Task: estimate the r²SCAN result for CoYGe2 (space group Cmcm).
Answer: ħω_p,a 5.0 eV, ωp (E ∥ b) 2.8 eV and plasma frequency ωp along c 5.7 eV

Task: estimate the PBEsol + spin-orbit coupling result for NiThSi (space group I41md).
Answer: ħω_p,a 3.0 eV and plasma frequency ωp along c 2.6 eV

Task: estimate the PBEsol + spin-orbit coupling result for Au2AgCu (space group P4/mmm).
Answer: ħω_p,a 7.8 eV and plasma frequency ωp along c 7.5 eV

Task: estimate the r²SCAN result for B2 W0.5Mo0.5 (space group Pm-3m).
Answer: intraband plasma frequency Ωp 7.4 eV, rms Fermi velocity 0.81 ×10⁶ m/s, D(EF) including both spins 0.51 per eV per atom, electron–phonon coupling constant λ 0.34, transport electron-phonon coupling constant 0.31 and phonon energy ħω where cumulative λtr(ω) reaches λtr/2 23 meV

Q: What does r²SCAN give for Ga6Zr10C (space group P-31m)?
A: The intraband plasma frequency Ωp is 2.3 eV, the rms Fermi velocity is 0.23 ×10⁶ m/s, the D(EF) including both spins is 0.75 per eV per atom, the electron–phonon coupling constant λ is 0.67, the transport electron-phonon coupling constant is 0.72 and the phonon energy ħω where cumulative λtr(ω) reaches λtr/2 is 15 meV.

Q: What does r²SCAN give for RuZr6Sb2 (space group P-62m)?
A: The intraband plasma frequency Ωp is 3.0 eV, the rms Fermi velocity is 0.28 ×10⁶ m/s, the D(EF) including both spins is 0.92 per eV per atom, the electron–phonon coupling constant λ is 0.95, the transport electron-phonon coupling constant is 1.05 and the phonon energy ħω where cumulative λtr(ω) reaches λtr/2 is 11 meV.

Q: What does r²SCAN give for Ag2RhCa6 (space group P-62m)?
A: The ħω_p,a is 2.6 eV and the plasma frequency ωp along c is 2.8 eV.

Q: What does r²SCAN give for Ru6ScP4 (space group P-6m2)?
A: The intraband plasma frequency Ωp is 3.1 eV, the rms Fermi velocity is 0.35 ×10⁶ m/s, the ω_log is 20 meV, the α²F(ω)/ω-weighted RMS phonon energy is 26 meV, the λ⟨(ħω)²⟩ is 300 meV² and the phonon energy at which the cumulative electron-phonon coupling λ(ω) reaches half its total is 21 meV.

Task: estimate the r²SCAN result for DyAl2 (space group Fd-3m).
Answer: intraband plasma frequency Ωp 3.7 eV, rms Fermi velocity 0.38 ×10⁶ m/s, D(EF) including both spins 0.72 per eV per atom, electron–phonon coupling constant λ 0.49, transport electron-phonon coupling constant 0.49 and phonon energy ħω where cumulative λtr(ω) reaches λtr/2 22 meV

Task: estimate the PBEsol + spin-orbit coupling result for Al6AuSr (space group P4/mmm).
Answer: intraband plasma frequency Ωp 4.2 eV, rms Fermi velocity 0.76 ×10⁶ m/s, D(EF) including both spins 0.23 per eV per atom, electron–phonon coupling constant λ 0.25, transport electron-phonon coupling constant 0.25 and phonon energy ħω where cumulative λtr(ω) reaches λtr/2 21 meV

Task: estimate the r²SCAN result for Ni2Ge (space group Pnma).
Answer: intraband plasma frequency Ωp 4.2 eV, rms Fermi velocity 0.37 ×10⁶ m/s, ω_log 14 meV, α²F(ω)/ω-weighted RMS phonon energy 18 meV, λ⟨(ħω)²⟩ 100 meV² and phonon energy at which the cumulative electron-phonon coupling λ(ω) reaches half its total 15 meV

Task: estimate the r²SCAN result for Ga3Ir2Ti3 (space group P-62m).
Answer: intraband plasma frequency Ωp 2.1 eV, rms Fermi velocity 0.33 ×10⁶ m/s, ω_log 17 meV, α²F(ω)/ω-weighted RMS phonon energy 20 meV, λ⟨(ħω)²⟩ 130 meV² and phonon energy at which the cumulative electron-phonon coupling λ(ω) reaches half its total 17 meV

Task: estimate the r²SCAN result for Zn4Ag8Ca (space group I4/mmm).
Answer: ħω_p,a 6.6 eV and plasma frequency ωp along c 6.9 eV

Task: estimate the r²SCAN result for In2Pd8S (space group P4/mmm).
Answer: ħω_p,a 3.2 eV and plasma frequency ωp along c 2.7 eV

Task: estimate the r²SCAN result for Al5RhRu4 (space group P4/mmm).
Answer: intraband plasma frequency Ωp 6.6 eV, rms Fermi velocity 0.57 ×10⁶ m/s, D(EF) including both spins 0.67 per eV per atom, electron–phonon coupling constant λ 0.35, transport electron-phonon coupling constant 0.37 and phonon energy ħω where cumulative λtr(ω) reaches λtr/2 20 meV

Q: What does PBEsol + spin-orbit coupling give for Sn2PdRhBa (space group P4/nmm)?
A: The ħω_p,a is 4.2 eV and the plasma frequency ωp along c is 2.9 eV.